First-principles data

exchange reaction GaF3(g) + AlH(CH3)2(g) → GaHF2(g) + Al(CH3)2F(g) | collision theory for hard spheres 5 Å across (remark: not checked against measurements; no saddle was found, and the real rate may be far lower; the pair may be trapped as a complex) | upper bound on log10(k_∞/cm³ molecule⁻¹ s⁻¹) at 100 °C: -9.5 | upper bound on log10(k_∞/cm³ molecule⁻¹ s⁻¹) at 200 °C: -9.4 | upper bound on log10(k_∞/cm³ molecule⁻¹ s⁻¹) at 300 °C: -9.4 | upper bound on log10(k_∞/cm³ molecule⁻¹ s⁻¹) at 400 °C: -9.3